r2SCAN gives AlIn3S2Se4 (space group Cm) (remark: without LO-TO splitting) a maximum zone-center phonon frequency (no LO-TO splitting) of 472 1/cm.

r2SCAN+D3(BJ) gives orthorhombic Ba₂O₅RbTa (space group Immm, orthorhombic) (+0.8% biaxial strain in the (010) plane) (remark: without LO-TO splitting) a maximum zone-center phonon frequency (no LO-TO splitting) of 683 1/cm.